Calculated properties

| formula | space group | method | E<sub>form</sub> [eV per atom] |
|---|---|---|---|
| BaHgO<sub>2</sub> | R-3m | DFT (PBE) | -1.66 |